Computed values

Calculations on tetragonal RhCuAl4 (I422) with GGA-PBEsol yield a shear modulus (Hill average) of 37.27 GPa, a Young's modulus (Hill average) of 101.8 GPa, an elastic constant C11 of 165.3 GPa, an elastic constant C12 of 134.2 GPa, an elastic constant C13 of 81.68 GPa and an elastic constant C33 of 213.0 GPa.

With PET-OMAD-S (machine-learned potential), we obtain for CaGaSnH (P3m1) a shear modulus (Hill average) of 25.30 GPa, a Young's modulus (Hill average) of 63.97 GPa, an elastic constant C11 of 98.68 GPa, an elastic constant C12 of 36.56 GPa, an elastic constant C13 of 28.32 GPa and an elastic constant C33 of 49.76 GPa.

Calculations on trigonal GaAlBP3 (P3m1) with PET-OMat-S (machine-learned potential) yield a shear modulus (Hill average) of 57.45 GPa, a Young's modulus (Hill average) of 143.4 GPa, an elastic constant C11 of 164.9 GPa, an elastic constant C12 of 49.48 GPa, an elastic constant C13 of 51.01 GPa and an elastic constant C33 of 228.2 GPa.

With GGA-PBEsol, we obtain for tetragonal Nb2FeRuSb2 (P-4m2) a shear modulus (Hill average) of 77.43 GPa, a Young's modulus (Hill average) of 203.8 GPa, a highest zone-centre vibration of the computed cell of 300.6 cm⁻¹, an energy of mixing from NbFeSb and NbRuSb in the F-43m structure of 15.17 meV/atom, a Poisson's ratio (Hill average) of 0.316 and a longitudinal speed of sound in a polycrystal of 5.663 km/s.